a-InGaZnO₄ at a low density of 5.24 g/cm³, H atom (neighbours Zn at 1.59 Å (which has 3 O), Zn at 1.65 Å (3 O); nearest O at 2.55 and 2.62 Å) at an O vacancy holding one H (charge -1; as H on metal; the missing O was bonded to 1 Ga and 2 Zn; nearest metals Zn at 1.6 Å, Ga at 1.7 Å, Zn at 2.1 Å, Zn at 2.8 Å and Zn at 3.7 Å) by LAK on r2SCAN geometries (remark: such values missed their lab check, which had only other elements; a learned potential made the glass; it may ionize in a larger cell; metals trap two of the electrons, and in HSE06 such forms are almost never as stable as charge +1) → quadrupole coupling C_Q of ²H 0.079 MHz, field-gradient asymmetry η 0.42